Calculations on the (11-20) surface of AsGa5N2P2 (No. 160) (7.2 Å film) with GGA-PBE yield an ionization energy of 5.2 eV.
Calculations on a neutral Si vacancy (site 1 of 5) in CSi5 (P3m1) (24-atom cell) with SCAN (remark: doubtful) yield an electronic density of states near the Fermi level (within about 0.4 eV) of 0.222 states/eV per atom.
Calculations on a substitutional lead impurity at the aluminum site (site 2 of 2) in Al2As4In3N (No. 8) (1 in 6) with HSE06+D3(BJ) (remark: doubtful) yield a M_tot per cell of 0.500 μ_B and a largest local spin magnetic moment μ_spin of 0.055 μ_B.
Calculations on the (001) surface of CrB-type calcium monosilicide (No. 63) (9.7 Å film) with PBE+D3(BJ) (remark: doubtful) yield an electronic density of states near the Fermi level (within about 0.2 eV) of 0.239 states/eV per atom.
Calculations on the (010) surface of Pt3SSe4Te (No. 8) (7.6 Å film) with r²SCAN yield a work function Φ of 5.1 eV.
With GGA-PBE, we obtain for the (10-10) surface of Au5CuSn6 (No. 164) (3.8 Å film) a mean NN distance of 2.734 Å, a height difference between the highest and lowest nuclei in the film of 2.097 Å and a shortest nearest-neighbor distance of 2.650 Å.
Calculations on Nb5VSn2 (P-4m2) with GGA-PBE (remark: doubtful) yield an electronic density of states near the Fermi level (within about 0.4 eV) of 1.124 states/eV per atom.
With GGA-PBEsol, we obtain for the (100) surface of Cd2SSe (No. 129) (6.0 Å film) a specific surface energy of 0.7 J/m2.
With MACE-MPA-0+D3(BJ) (machine-learned potential), we obtain for a substitutional bromine impurity at the sulfur site (site 3 of 6) in HgS2Zn (No. 8) (1 in 18) a substitutional energy of -0.1 eV.
Calculations on a neutral magnesium-on-platinum antisite (next to 2 Li, 2 Mg and 8 Pt) in LiMgPt4 (No. 174) (36-atom cell) with GGA-PBE yield an electronic density of states near the Fermi level (within about 0.4 eV) of 0.519 states/eV per atom.
With GGA-PBE, we obtain for the (100) surface of barium monosilicide (No. 63) (10.1 Å film) a work function Φ of 2.8 eV.
Calculations on B substituting for Si in SnGe6Si (P3m1) (1 in 4) with revPBE (remark: doubtful) yield an electronic density of states near the Fermi level (within about 0.4 eV) of 0.086 states/eV per atom.
Calculations on a substitutional indium impurity at the molybdenum site in MoS4Ti (No. 187) (1 in 4) with GFN1-xTB (tight binding) (remark: doubtful: it relaxed to a cell whose proportions differ from the given one's by over 8%) yield an electronic density of states near the Fermi level (within about 0.4 eV) of 0.778 states/eV per atom.
With GGA-PBE, we obtain for GeN2Sn (No. 46) a computed bandgap energy of 0.8 eV.
With MACE-MPA-0 (machine-learned potential), we obtain for Be3SSe3Te2Zn3 (No. 157) a B_0 of 61 GPa.
Calculations on the (010) surface of GeNi2Si (No. 26) (5.8 Å film) with GGA-PBE yield an electronic density of states near the Fermi level (within about 0.2 eV) of 0.646 states/eV per atom.